Simulation summary

Task: estimate the PBEsol result for ordered Mg0.25Hg0.75O (space group Pm).
Answer: heat of formation -0.8 eV atom⁻¹